DFT results

At the PBEsol+U level, triclinic InAg3F8 (#1) (remark: signs depend on the cell's orientation) shows an e21 component of the piezoelectric stress tensor of 0.01 C m⁻², an e22 component of the piezoelectric stress tensor of -0.13 C m⁻², an e23 component of the piezoelectric stress tensor of 0.01 C m⁻², an e24 component of the piezoelectric stress tensor of -0.03 C m⁻², an e25 component of the piezoelectric stress tensor of 0.05 C m⁻² and an e26 component of the piezoelectric stress tensor of 0.00 C m⁻².
At the r2SCAN level, Mg2MoO4(SeO3) (P21) (remark: signs depend on the cell's orientation) shows an e34 component of the piezoelectric stress tensor of 0.05 C m⁻² and an e36 component of the piezoelectric stress tensor of -0.09 C m⁻².
At the r2SCAN level, rhombohedral Zn3TeO6 (#146) (remark: signs depend on the cell's orientation) shows an e11 component of the piezoelectric stress tensor of 0.38 C m⁻², an e14 component of the piezoelectric stress tensor of 0.00 C m⁻², an e15 component of the piezoelectric stress tensor of 0.04 C m⁻², an e22 component of the piezoelectric stress tensor of 0.20 C m⁻², an e31 component of the piezoelectric stress tensor of 0.17 C m⁻² and an e33 component of the piezoelectric stress tensor of 0.85 C m⁻².
According to r2SCAN, tetragonal ordered AlAs0.5P0.5 (#122) (remark: signs depend on the cell's orientation) has an e14 component of the piezoelectric stress tensor of 0.03 C m⁻² and an e36 component of the piezoelectric stress tensor of 0.03 C m⁻².
At the r2SCAN and HSE06 level, trigonal IrBaSbO6 (#149) (remark: signs depend on the cell's orientation) shows an e14 component of the piezoelectric stress tensor of 0.03 C m⁻² and an e22 component of the piezoelectric stress tensor of -0.15 C m⁻².
At the r2SCAN level, orthorhombic SnAg2SrS4 (#23) (remark: signs depend on the cell's orientation) shows an e14 component of the piezoelectric stress tensor of -0.14 C m⁻², an e25 component of the piezoelectric stress tensor of -0.05 C m⁻² and an e36 component of the piezoelectric stress tensor of 0.00 C m⁻².
At the r2SCAN level, hexagonal Na2O2 (#189) (remark: signs depend on the cell's orientation) shows an e11 component of the piezoelectric stress tensor of -0.17 C m⁻².
According to r2SCAN, monoclinic InGeF7 (#4) (remark: signs depend on the cell's orientation) has an e34 component of the piezoelectric stress tensor of 0.03 C m⁻² and an e36 component of the piezoelectric stress tensor of 0.24 C m⁻².
According to r2SCAN, orthorhombic La4O4Se2S (#38) (remark: signs depend on the cell's orientation) has an e15 component of the piezoelectric stress tensor of 1.11 C m⁻², an e24 component of the piezoelectric stress tensor of -0.05 C m⁻², an e31 component of the piezoelectric stress tensor of 0.20 C m⁻², an e32 component of the piezoelectric stress tensor of -0.08 C m⁻² and an e33 component of the piezoelectric stress tensor of 0.07 C m⁻².
At the r2SCAN level, monoclinic ordered Sr0.5Ca0.5O2 (#5) (remark: signs depend on the cell's orientation) shows an e14 component of the piezoelectric stress tensor of -0.01 C m⁻², an e16 component of the piezoelectric stress tensor of -0.06 C m⁻², an e21 component of the piezoelectric stress tensor of -0.10 C m⁻², an e22 component of the piezoelectric stress tensor of -0.09 C m⁻², an e23 component of the piezoelectric stress tensor of -0.06 C m⁻² and an e25 component of the piezoelectric stress tensor of 0.00 C m⁻².
According to r2SCAN, orthorhombic Ti2ZrPb3O9 (#25) (remark: signs depend on the cell's orientation) has an e15 component of the piezoelectric stress tensor of -6.58 C m⁻², an e24 component of the piezoelectric stress tensor of -4.80 C m⁻², an e31 component of the piezoelectric stress tensor of -1.03 C m⁻², an e32 component of the piezoelectric stress tensor of -1.12 C m⁻² and an e33 component of the piezoelectric stress tensor of -3.00 C m⁻².
According to r2SCAN, orthorhombic VZn2N3 (#36) (remark: signs depend on the cell's orientation) has an e15 component of the piezoelectric stress tensor of -0.15 C m⁻², an e24 component of the piezoelectric stress tensor of -0.15 C m⁻², an e31 component of the piezoelectric stress tensor of -0.38 C m⁻², an e32 component of the piezoelectric stress tensor of -0.46 C m⁻² and an e33 component of the piezoelectric stress tensor of 0.51 C m⁻².
At the r2SCAN level, monoclinic CsAsF4 (#4) (remark: signs depend on the cell's orientation) shows an e34 component of the piezoelectric stress tensor of 0.03 C m⁻² and an e36 component of the piezoelectric stress tensor of -0.06 C m⁻².
At the r2SCAN level, triclinic IrSi3P2 (#1) (remark: signs depend on the cell's orientation) shows an e21 component of the piezoelectric stress tensor of 0.13 C m⁻², an e22 component of the piezoelectric stress tensor of 0.01 C m⁻², an e23 component of the piezoelectric stress tensor of 0.05 C m⁻², an e24 component of the piezoelectric stress tensor of 0.02 C m⁻², an e25 component of the piezoelectric stress tensor of -0.02 C m⁻² and an e26 component of the piezoelectric stress tensor of -0.04 C m⁻².
According to r2SCAN+rVV10 and r2SCAN, trigonal HfSeS (#156) (remark: signs depend on the cell's orientation) has an e15 component of the piezoelectric stress tensor of -0.05 C m⁻², an e22 component of the piezoelectric stress tensor of -0.19 C m⁻², an e31 component of the piezoelectric stress tensor of -0.06 C m⁻² and an e33 component of the piezoelectric stress tensor of -0.01 C m⁻².
At the r2SCAN level, cubic ordered Mg0.75Hg0.25S (#215) (remark: signs depend on the cell's orientation) shows an e14 component of the piezoelectric stress tensor of 0.35 C m⁻².